Simulation summary

* BaZn2AlSn in Fmm2, orthorhombic: optB88-vdW density of states within about 0.4 eV of the Fermi level 0.348 states/eV per atom
* La2PSb in R-3m, rhombohedral: rev-vdW-DF2 density of states within about 0.4 eV of the Fermi level 0.231 states/eV per atom
* SrScGa in P4/nmm, tetragonal: optPBE-vdW density of states within about 0.4 eV of the Fermi level 0.680 states/eV per atom
* TaMnRu2 in P4/mmm: LDA density of states within about 0.4 eV of the Fermi level 0.686 states/eV per atom, spin polarisation near the Fermi level 21.33 %, largest spin moment on one atom 3.073 μB
* Mo3AlCN in P-3m1, on the lattice of Ti3AlCN: WC density of states within about 0.4 eV of the Fermi level 0.796 states/eV per atom
* InSb (indium(III) antimonide) in P4/nmm, tetragonal: HSE06 density of states within about 0.4 eV of the Fermi level 0.282 states/eV per atom, highest zone-centre vibration of the computed cell 159.5 cm⁻¹
* Pt5S3Se5Te2 in P3m1, trigonal, (0001) plane strained biaxially by -2%: r2SCAN+rVV10 density of states within about 0.4 eV of the Fermi level 0.218 states/eV per atom
* Al3GaN2PAs in Cm: GGA-PBEsol density of states within about 0.4 eV of the Fermi level 0.161 states/eV per atom, highest zone-centre vibration of the computed cell 561.5 cm⁻¹, energy of mixing from Ga4N2PAs and Al4N2PAs in the I-42m structure -3.305 meV/atom
* 9R-barium ruthenium trioxide in R-3m, rhombohedral, +1.6% strain along [0001], no Poisson relaxation: GGA-PBEsol density of states within about 0.4 eV of the Fermi level 0.588 states/eV per atom, energy relative to the unstrained cell 2.647 meV/atom, uniaxial stress, positive in tension 3.896 GPa
* Hf6W3Pd2Au in Cmmm: r2SCAN+D3(BJ) density of states within about 0.4 eV of the Fermi level 0.682 states/eV per atom, energy of mixing from Hf2WPd and Hf2WAu in the P4/mmm structure 4.198 meV/atom
* SrPdMnSiGe in C2, monoclinic: PBEsol+SOC density of states within about 0.4 eV of the Fermi level 0.611 states/eV per atom, largest spin moment on one atom 2.965 μB, largest orbital moment on one atom, in size 0.003 μB
* CaNi4O8 in R-3m, rhombohedral, under biaxial strain of +1.5% in the (0001) plane, other dimensions fixed: GGA-PBEsol density of states within about 0.4 eV of the Fermi level 0.577 states/eV per atom, spin polarisation near the Fermi level 28.00 %, largest spin moment on one atom 1.329 μB, energy relative to the unstrained cell 4.968 meV/atom, mean in-plane stress, positive in tension 4.649 GPa
* Ruddlesden-Popper Sr3Fe2O6, [001]–[110] shear strain: +4.5%: MS0 (remark: not the ground state) density of states within about 0.4 eV of the Fermi level 0.166 states/eV per atom, spin polarisation near the Fermi level -49.49 %, largest spin moment on one atom 3.874 μB
* La6Zn4AlGa in I4/mmm, tetragonal: HSE06 density of states within about 0.4 eV of the Fermi level 0.762 states/eV per atom, highest zone-centre vibration of the computed cell 211.6 cm⁻¹, energy of mixing from La3Zn2Ga and La3Zn2Al in the P4/mmm structure 1.963 meV/atom
* Hf6Sc2In in Immm: HSE06 density of states within about 0.4 eV of the Fermi level 0.852 states/eV per atom, energy of mixing from Sc8In and Hf8In in the I4/mmm structure 31.26 meV/atom
* Fe2Al3 in I4/mmm: N12 density of states within about 0.4 eV of the Fermi level 0.963 states/eV per atom, largest spin moment on one atom 0.010 μB